Simulation summary

With r2SCAN, we obtain for vacancy-ordered double perovskite Rb2TiCl6 (Fm-3m) a low-frequency dielectric constant of 6.9.
Calculations on Zr₃Cd₂O₈ (C2/m) (under uniaxial strain of -1.6% in the [001] direction) with r2SCAN yield a maximum first-shell bond length around oxygen of 2.369 angstrom and a mean transverse strain ε_trans of 0.496 %.
Calculations on Rb2ZnGeTe4 (I-42m) with PBEsol yield an orientationally averaged effective hole mass (harmonic average) of 0.642 m_e, a GH of 9.64 GPa, a modulus of elasticity (Hill average) of 24.79 GPa, a C11 of 32.52 GPa and a C12 of 12.66 GPa.
With CHGNet 0.3.0 (machine-learned potential), we obtain for NaLiCdTiO4 (I-4) (+1.5% biaxial strain in the (001) plane) an atomic volume of 14.1 Å^3/atom.
Calculations on Sr2CaPd3Si6 (C2/m) (on the lattice of Sr2CaNi3Si6) with PBEsol yield an average DOS within approximately ±0.4 eV of the Fermi level of 0.284 states/eV per atom.
With r²SCAN+SOC, we obtain for V₂ZrHfGe₂ (I4mm) an atomic volume of 16.6 Å^3/atom.
With rVV10, we obtain for NbSe₂I₂ (C2/m) a calculated min. direct gap of 0.888 eV.
Calculations on L12 Pt₃Ti (Pm3̄m) with HISS+SOC yield an average DOS within approximately ±0.2 eV of the Fermi level of 0.193 states/eV per atom and an average vF of 3.589 10⁵ m/s.